crystal	symmetry	case	functional	remark	result
monoclinic La2ScGaO6	No. 14	-	r2SCANh	-	calculated E_gap 6.0 eV
WMoS4	P-6m2	-1.2% uniaxial strain along [11-20]	PBE+D3(BJ)	-	frequency of the lowest Γ-point optical mode (negative values denote imaginary frequencies) 33.79 1/cm; ε∞ (isotropic average) 12.13; n_avg (long-wavelength limit, mean over directions) 3.484
tetragonal Ca2FeMoBi4	No. 115	-	MS2	-	net spin moment 0.4 Bohr magnetons per atom
tetragonal SrMnSn2	No. 139	-	MACE-MPA-0 (machine-learned potential)	not the ground state; without LO-TO splitting	highest optical phonon frequency at Γ 171 1/cm
hexagonal Al5C3N	No. 186	-	PBEsol+D3(BJ)	doubtful: it includes the strain energy of another functional's geometry	ΔHf -0.4 eV/atom
tetragonal Fe2NiB	No. 82	+1% isotropic strain within the (001) plane	PBEsol	doubtful	strain energy per atom 2.552 meV/atom
tetragonal CdHgI4	No. 115	-2.25% biaxial strain in (001), no Poisson relaxation	PBE+D3	-	frequency of the lowest Γ-point optical mode (negative values denote imaginary frequencies) 15.36 1/cm
trigonal CdHgZnTe3	No. 156	uniaxial strain ∥ [11-20]: -0.8%	PBE	-	strain energy per atom 0.278 meV/atom; uniaxial stress σ (positive in tension) -0.304 GPa